DFT results

Compound & Symmetry & Case & Theory & Strain along the (0001) plane normal [%] \\
\hline
W$_2$S$_2$SeTe & P3m1 & biaxial ε$_∥$ = -1%, (0001) plane & r²SCAN+D3(BJ) & 0.392 \\